DFT results

We ran r2SCAN on CuAu₁₄Ga (#38) and found that its Cu 3d orbital occupancy per atom is 9.8, its E_F-referenced center of mass of the occupied Cu 3d partial DOS is -2.50 eV, its Au 5d orbital occupancy per atom is 9.7, its E_F-referenced center of mass of the occupied Au 5d partial DOS is -4.43 eV, its Ga 4s orbital occupancy per atom is 1.5 and its E_F-referenced center of mass of the occupied Ga 4s partial DOS is -6.65 eV.
We ran r2SCAN+rVV10 on Li₃Mg₅PbSb₃ (#160) and found that its Pb 6s orbital occupancy per atom is 1.7, its barycentre of the filled part of the Pb 6s band referenced to the valence band edge E_v is -9.13 eV, its Pb 6p orbital occupancy per atom is 4.7, its barycentre of the filled part of the Pb 6p band referenced to the valence band edge E_v is -2.14 eV, its Sb 5s orbital occupancy per atom is 1.7 and its barycentre of the filled part of the Sb 5s band referenced to the valence band edge E_v is -9.70 eV.
We ran r2SCAN on Pr₃ReO₇ (#63) and found that its Pr 5d orbital occupancy per atom is 1.2, its barycentre of the filled part of the Pr 5d band referenced to the valence band edge E_v is -4.34 eV, its Re 5d orbital occupancy per atom is 4.3, its barycentre of the filled part of the Re 5d band referenced to the valence band edge E_v is -4.71 eV, its O 2p orbital occupancy per atom is 4.9 and its barycentre of the filled part of the O 2p band referenced to the valence band edge E_v is -4.01 eV.
When TiV₂Fe (#71) is calculated with r2SCAN, the Ti 3d orbital occupancy per atom is 3.0, the E_F-referenced center of mass of the occupied Ti 3d partial DOS is -2.03 eV, the V 3d orbital occupancy per atom is 4.0, the E_F-referenced center of mass of the occupied V 3d partial DOS is -1.66 eV, the Fe 3d orbital occupancy per atom is 7.0 and the E_F-referenced center of mass of the occupied Fe 3d partial DOS is -2.04 eV.